Computed values

At the MACE-MPA-0 (machine-learned potential) level, BaK2O7Ta2 [I4/mmm, #139] (P = 16 GPa) shows an atomic volume of 13.6 Å³ per atom.